DFT results

* Al2SbAs in P-4m2: PBE0 (remark: doubtful: it includes the strain energy of another functional's geometry) ΔH_mix relative to AlAs (F-43m) and AlSb (F-43m) 40.50 meV/atom